First-principles data

1. the reaction RhI2* → RhI* + I* on Rh(111): RPBE//rev-vdW-DF2 (remark: this method puts whole depositions too far uphill) reaction energy (each species adsorbed separately) 0.23 eV
2. bridged organosilica glass (SiCOH) with 25% CH₂ and 75% O bridges (simulated as Si₃₂C₁₆O₄₈H₃₂), reaction Si-O + H2O → Si-OH + H-O of one molecule with one Si-O bond, attack at the Si of one SiO3C1 unit, 1.63 Å bond picked for low saddle-point energy, leaving O shared by 2 Si with a bridging angle of 138°: PBE0-D3(BJ) on r2SCAN+rVV10 geometries (remark: the same calculation in r2SCAN+rVV10 missed its lab check on reaction energies; the glass is a bond-switching model) reaction energy (from the free gas and the empty glass, negative if favourable) -0.24 eV
3. H-terminated Si(100)-(2×1), one H per dimer atom, etch step (*Si)SiCl3 + HCl(g) → *SiH + SiCl4(g) (HCl breaking the last Si-Si back bond; once the site has reacted with 2 HCl), in-plane supercell area: 1.18 nm2: r2SCAN+rVV10 (remark: not checked against measurements; other bonds change too) reaction energy (from the separated reactants to the separated products) -0.98 eV, reaction energy (from the separated reactants to the adsorbed products, before desorption) 0.38 eV
4. process Mo(NH₂)F(a) → Mo(HF)(NH)(a) on a β-Mo₂N(001) slab terminated by Mo/N: optB88-vdW//rev-vdW-DF2 (remark: this method puts whole depositions too far uphill) reaction energy (each species adsorbed separately) 2.18 eV
5. the reaction B2* → 2 B* on Si-terminated NbSi2(10-12): RPBE//rev-vdW-DF2 (remark: not checked against measurements) reaction energy (each species adsorbed separately) -0.74 eV
6. surface step CH₃C(C)C(C)CH₃* + O* → CH₃C(C)C(C)CH₂* + OH* on the (10-11) face of ruthenium: rev-vdW-DF2 (remark: not checked against measurements) reaction energy (each species adsorbed separately) 0.68 eV
7. a-HfO₂ with an OH site density of 6.7 sites/nm², reaction butanal → C4H7O* + H* (as an enolate), 1.19 nm² periodic slab model: HSE06-D3(BJ)//r2SCAN+rVV10 (remark: not checked against measurements; one patch of a glass that a learned potential made) reaction energy (from the separated reactants to the adsorbed products, with the surface annealed) -1.02 eV
8. splitting of surface-bound SiCl₂OCH(CH₂N(CH₃)₂)(CH₃) into surface-bound SiClOCH(CH₂N(CH₃)₂)(CH₃) and one chlorine adatom on the NiSi(111) face terminated by both nickel and silicon: optB88-vdW//rev-vdW-DF2 (remark: not checked against measurements) reaction energy (each species adsorbed separately) -0.59 eV